DFT results

According to RPBE, diffusion of the pair of substitutional Cu and a vacancy on Al sites along the Σ3 (112)[1-10] symmetric tilt grain boundary in L12 Al3Sc (remark: not checked against measurements) has an energy change on moving the defect from bulk Al3Sc to the boundary (negative if energetically favourable) of -0.23 eV.

At the r2SCAN level, diffusion of the pair of substitutional S and a vacancy on Al sites along the coincidence interface of Al3Sc(111) with N-terminated TiN(111) (near-coincidence 1:4 cell, rotated through 0°, TiN layer under -3.4% and -3.4% in-plane strain) (remark: this method missed its lab check; an idealized interface) shows an energy change on moving the defect from bulk Al3Sc to the boundary (negative if energetically favourable) of -0.80 eV.